compound  symmetry  method  ΔEf [eV/atom]
RbLiCdS2  P3m1  LDA  -1.1
TiNbSiGe  Pmm2  r²SCAN  -0.4
ScTiZn  P4/nmm  PET-OMAD-S (machine-learned potential)  -0.2
Nb2CSi  Pmm2  HSE  -0.2